First-principles data

Compound & Space group & Functional & Bulk elastic modulus [GPa] \\
\hline
Al$_{2}$TaW & Pm, No. 6 & PET-OMat-S (machine-learned potential) & 174 \\
F$_{6}$HfMg & Fm-3m, No. 225 & DFT-LDA & 93 \\
In$_{3}$SnZn$_{2}$ & P4/mmm, No. 123 & DFT (PBEsol) & 52 \\
K$_{2}$O$_{2}$Zn & I4/mmm, No. 139 & DFT (PBEsol) & 33 \\
Al$_{3}$CuSn$_{2}$Zr$_{3}$ & P-62m, No. 189 & DFT (PBEsol) & 113 \\
SSb$_{2}$SeTe & P2/m, No. 10 & vdW-DF2 & 26 \\
Ge$_{2}$PdPtZr$_{2}$ & P-6m2, No. 187 & r2SCAN meta-GGA & 157 \\
Ge$_{8}$PbSn$_{3}$ & P3m1, No. 156 & MACE-MPA-0 (machine-learned potential) & 54 \\
Y3As2 & R-3m & PET-OMat-S (machine-learned potential) & 54 \\
AgAl$_{2}$CuTi$_{2}$ & P-6m2, No. 187 & MACE-MPA-0 (machine-learned potential) & 105 \\
Ag$_{2}$CuSbTe$_{4}$ & Cmmm, No. 65 & DFT (PBEsol) & 73 \\
CLiLu & F-43m, No. 216 & DFT (PBEsol) & 102 \\
Nb$_{5}$Ta$_{2}$ & I4/mmm, No. 139 & PET-OMAD-S (machine-learned potential) & 155 \\
IrRu$_{3}$ & P6$_{3}$/mmc, No. 194 & r2SCAN meta-GGA & 353 \\
AsNbP & C2/m, No. 12 & SevenNet-0 (machine-learned potential) & 120 \\
Ca$_{2}$O$_{6}$PbW & C2/m, No. 12 & DFT (PBEsol) & 110 \\